DFT results

| Crystal | Case | Method | Volume that one added He atom takes up [Å³] | Change of the cell's net moment with one He atom added [μB] |
|---|---|---|---|---|
| Ti<sub>2</sub>SiC MAX phase | helium interstitial | r2SCAN meta-GGA | 8.4 | 0.00 |